Calculated properties

When the (1 1 1) face of tetragonal Mg3CuAu4 (P4/mmm, #123) is calculated with r2SCAN, the work function is 4.1 eV.

When the (10-10) surface of Ti9C2O4 (P-3c1) is calculated with r2SCAN, the work function is 3.3 eV.

We ran r2SCAN on the (1 1 1) face of tetragonal U2Ru2Sn (P4/mbm, #127) and found that its work function is 3.5 eV.

When the (10-14) surface of BaCu2Ga (R-3m) is calculated with r2SCAN, the work function is 2.7 eV.

When the (1 0 0) face of tetragonal Ta4Os (I4/m, #87) is calculated with r2SCAN, the work function is 3.9 eV.

When the (1 3 0) face of orthorhombic Hf3N2 (Immm, #71) is calculated with r2SCAN, the work function is 3.1 eV.

We ran r2SCAN+rVV10 on the (10-10) face of hexagonal Sc5Pb3 (P6_3/mcm, #193) and found that its work function is 4.5 eV.

We ran r2SCAN on the (11-20) face of rhombohedral Ti3Ni4Ga2 (R-3m, #166) (NSP calculation) and found that its work function is 4.2 eV.